First-principles data

[r²SCAN on HSE06 geometries] beta-Ga₂O₃, C–Cl complex (CO–ClO), charge 0, spin 1/2, on the O site with 3 Ga at a mean 1.91 Å and the O site with 4 Ga at a mean 2.01 Å, about Cs symmetry, nucleus: O with 3 Ga at 1.83 to 1.96 Å, 2.98 Å from the atom with the most spin, mean of 2 alike (remark: this charge is never the stable one): ¹⁷O C_Q = 5.32 MHz, Voronoi atomic spin population ρ = 0.039 electrons